Calculations on neutral V_La in Sn4PtIr3La2 (P-4m2) (30 atoms per supercell, pure elements as reference) with DFT (PBEsol) yield an E_f of 4.4 eV.
With r2SCAN meta-GGA, we obtain for a neutral Ba vacancy (8-fold site) in Ba3Zr2O6 (I4/mmm) (33-atom cell, from the pure elements) an E_f of 2.4 eV.
Calculations on a neutral Ga vacancy (site 5 of 6) in Ga6N2PAs3 (P1) (24-atom cell, from the pure elements) with HSE06 hybrid DFT (remark: doubtful: it includes the strain energy of another functional's geometry) yield an E_f of 3.4 eV.
With DFT-LDA, we obtain for neutral Rb_i in AlRb6Sb3 (P21/m) (40 atoms per supercell, pure elements as reference) (remark: doubtful: it includes the strain energy of another functional's geometry) an E_f of 0.7 eV.
Calculations on a neutral S vacancy (site 5 of 5) in TaW3S5Se3 (Cm) (24-atom cell, from the pure elements) with MS-PBEl (remark: doubtful: it includes the strain energy of another functional's geometry) yield an E_f of 3.1 eV.
With r2SCAN+rVV10, we obtain for neutral Mn_Te in MnTe2 (Cmcm) (24-atom simulation cell, Te-rich chemical potentials) an E_f of 1.0 eV.
Calculations on neutral O_i in rhombohedral NaN3 (32-atom simulation cell, N-rich chemical potentials) with DFT-LDA (remark: doubtful: it includes the strain energy of another functional's geometry) yield an E_f of 0.0 eV.
Calculations on a neutral Bi vacancy (site 2 of 2) in La6Bi3SbTe2 (C2/m) (36-atom cell, from the pure elements) with HSE06 hybrid DFT (remark: doubtful: it includes the strain energy of another functional's geometry) yield an E_f of 3.6 eV.